First-principles data

Within r²SCAN+rVV10, a surface Mo atom (bonded to 10 Mo, and to C of the adsorbate; level with the adsorbate-free surface's top heavy atom; one of 5 alike) beside reacted GaMe3 (split into CH3Ga (on Mo) and 2 × CH3 (on Mo)) on bare (110)-oriented molybdenum surface (coverage = 0.89/nm2) (remark: other products may be lower) is found to have a shortest bond length Mo-Mo of 2.65 Å, a longest bond length Mo-Mo of 3.17 Å and a bond length Mo-C (to the adsorbate) of 2.43 Å.